Calculated properties

According to PBE, Li$_{2}$Se$_{7}$SrTa$_{2}$ (#139) (constrained to the Li$_{2}$SrTa$_{2}$S$_{7}$ lattice) has an average nearest-neighbour interatomic distance of 2.553 Å and a Se-site bond distance averaged over the first neighbor shell of 2.476 Å.
According to PBE, tricobalt tetrasulfide (Co$_{3}$S$_{4}$) (#227) (applied [110]–[001] shear of +2.4%) has an average nearest-neighbour interatomic distance of 2.164 Å, a shortest Co–X distance (X in the first shell) of 2.124 Å and a largest Co–ligand distance in the first coordination shell of 2.258 Å.
At the PBEsol level, CdCrMnO$_{4}$ (#15) (applied [100]–[010] shear of +1.8%) shows an average nearest-neighbour interatomic distance of 1.962 Å, a shortest O–X distance (X in the first shell) of 1.890 Å and a largest O–ligand distance in the first coordination shell of 2.232 Å.
At the PBE level, Hf$_{2}$Si$_{8}$TiW (#21) (applied [001]–[100] shear of +2.25%) shows an average nearest-neighbour interatomic distance of 2.571 Å, a shortest Ti–X distance (X in the first shell) of 2.625 Å and a largest Ti–ligand distance in the first coordination shell of 2.885 Å.
According to PBE, Ru$_{5}$Ta$_{3}$W$_{2}$ (#10) (+2% biaxial strain parallel to (001), zero out-of-plane strain) has an average nearest-neighbour interatomic distance of 2.663 Å, a shortest Ru–X distance (X in the first shell) of 2.645 Å and a largest Ru–ligand distance in the first coordination shell of 3.152 Å.
At the r²SCAN level, C$_{3}$GeO$_{8}$ (#5) (+4.5% biaxial strain parallel to (001), zero out-of-plane strain) shows an average nearest-neighbour interatomic distance of 1.400 Å, a shortest C–X distance (X in the first shell) of 1.362 Å and a largest C–ligand distance in the first coordination shell of 1.532 Å.
At the PBE level, In5P4As (I-4m2) (+1.5% biaxial strain in the (001) plane, other dimensions held) shows an average nearest-neighbour interatomic distance of 2.620 Å, a shortest In–X distance (X in the first shell) of 2.613 Å and a largest In–ligand distance in the first coordination shell of 2.676 Å.
At the PBEsol level, GeRu$_{3}$ (#221) (constrained to the Fe$_{3}$Ge lattice) shows an average nearest-neighbour interatomic distance of 2.543 Å and a ⟨d⟩ from the Ru site to its 12 NNs of 2.543 Å.
At the PBEsol level, hafnium orthosilicate (HfSiO$_{4}$) (#216) (constrained to the GeSiO$_{4}$ lattice) shows an average nearest-neighbour interatomic distance of 1.571 Å and a ⟨d⟩ from the Hf site to its 4 NNs of 1.805 Å.
At the PBE+D3(BJ) level, BiSb3Se2Te3S (Cm) (+3.6% shear strain between [010] and [100]) shows an average nearest-neighbour interatomic distance of 2.862 Å, a shortest Se–X distance (X in the first shell) of 2.752 Å and a largest Se–ligand distance in the first coordination shell of 2.893 Å.
According to PBEsol, an atomically thin sheet of ordered ReS0.5Se1.5 has an average nearest-neighbour interatomic distance of 2.439 Å, an out-of-plane distance between the outermost atoms of 3.555 Å, a cell parameter a of 3.081 Å, a cell parameter along the b axis of 5.824 Å and a ⟨d⟩ from the Re site to its 6 NNs of 2.498 Å.
At the PBEsol level, a two-dimensional structure of tungsten disulphide (WS$_{2}$) (in-plane uniaxial ε = +2%, ⊥ shortest lattice translation) shows an average nearest-neighbour interatomic distance of 2.399 Å, an out-of-plane distance between the outermost atoms of 3.117 Å, a shortest W–X distance (X in the first shell) of 2.399 Å, a largest W–ligand distance in the first coordination shell of 2.415 Å and a lateral strain ε$_{lat}$ (in-plane) of -0.384 %.
According to PBE, a two-dimensional structure of Pt$_{3}$SSe$_{5}$ has an average nearest-neighbour interatomic distance of 2.480 Å, an out-of-plane distance between the outermost atoms of 2.646 Å, a cell parameter a of 6.437 Å and a ⟨d⟩ from the Pt site to its 6 NNs of 2.508 Å.
According to r²SCAN, ordered Mg$_{0.25}$Zn$_{0.75}$O (#156) (+1% biaxial strain parallel to (0001), zero out-of-plane strain) has an average nearest-neighbour interatomic distance of 1.987 Å, a shortest Zn–X distance (X in the first shell) of 1.988 Å and a largest Zn–ligand distance in the first coordination shell of 2.001 Å.
At the PBE level, CdPRuSb (#160) (constrained to the CdRuPAs lattice) shows an average nearest-neighbour interatomic distance of 2.355 Å and a Sb-site bond distance averaged over the first neighbor shell of 2.518 Å.
According to PBE+D3(BJ), PtSe$_{4}$Zr (#10) (applied [001]–[010] shear of +3.38%) has an average nearest-neighbour interatomic distance of 2.582 Å, a shortest Zr–X distance (X in the first shell) of 2.663 Å and a largest Zr–ligand distance in the first coordination shell of 2.693 Å.
According to r²SCAN, a two-dimensional structure of SeTeZr has an average nearest-neighbour interatomic distance of 2.784 Å, an out-of-plane distance between the outermost atoms of 3.504 Å, a cell parameter a of 3.828 Å and a ⟨d⟩ from the Zr site to its 6 NNs of 2.824 Å.
According to rVV10, Ga$_{2}$Ge$_{2}$Te$_{5}$ (#164) (constrained to the Ge$_{2}$Sc$_{2}$Te$_{5}$ lattice) has an average nearest-neighbour interatomic distance of 2.902 Å and a ⟨d⟩ from the Ga site to its 6 NNs of 3.008 Å.
According to PBEsol, bismuth nickelate (BiNiO$_{3}$) (#161) (+1% biaxial strain parallel to (0001), zero out-of-plane strain) has an average nearest-neighbour interatomic distance of 2.034 Å, a shortest Bi–X distance (X in the first shell) of 2.363 Å and a largest Bi–ligand distance in the first coordination shell of 2.407 Å.
At the PBEsol level, FePtNi6 (P4/mmm) (+1% biaxial strain in the (110) plane, other dimensions held) shows an average nearest-neighbour interatomic distance of 2.481 Å, a shortest Ni–X distance (X in the first shell) of 2.471 Å and a largest Ni–ligand distance in the first coordination shell of 2.578 Å.
According to r2SCAN+D3(BJ), NbNBr (Pmn21) (on the lattice of NbNCl) has an average nearest-neighbour interatomic distance of 2.117 Å and a ⟨d⟩ from the Br site to its 2 NNs of 2.612 Å.
At the PBEsol level, Ba6In2NF (Fm-3m) (-3.6% uniaxial strain along [001], other dimensions held) shows an average nearest-neighbour interatomic distance of 2.878 Å, a shortest Ba–X distance (X in the first shell) of 2.601 Å and a largest Ba–ligand distance in the first coordination shell of 2.842 Å.
According to PBEsol, AlGaN$_{3}$Y (#107) (constrained to the YScAlN$_{3}$ lattice) has an average nearest-neighbour interatomic distance of 2.021 Å and a Ga-site bond distance averaged over the first neighbor shell of 1.907 Å.
At the PBE level, niobium monocarbide (NbC) (#225) (constrained to the VC lattice) shows an average nearest-neighbour interatomic distance of 2.079 Å and a ⟨d⟩ from the Nb site to its 6 NNs of 2.079 Å.